{"formula": "TaMoPt2", "sg": "Pmmm", "xc": "DFT (PBEsol)", "B_0 [GPa]": 287}
{"formula": "cubic iron(II) disulfide", "case": "at a pressure of 15 GPa", "xc": "DFT-LDA", "remark": "doubtful: the gap is so narrow that the bands may be crossed or inverted", "calculated minimum vertical band gap [eV]": 0.213}
{"formula": "SrCa3TeS3", "sg": "Amm2", "xc": "DFT (r2SCAN)", "theoretical density [g/cm^3]": 3.369, "average nearest-neighbor distance [Å]": 2.910, "unit-cell edge length a [Å]": 4.226, "unit-cell parameter b [Å]": 11.88, "c [Å]": 8.479, "average distance from S to its 6 nearest neighbors [Å]": 2.955}
{"formula": "KAuC2", "sg": "P4/mmm", "xc": "DFT (PBEsol)", "mean atomic volume [Å³/atom]": 23.2}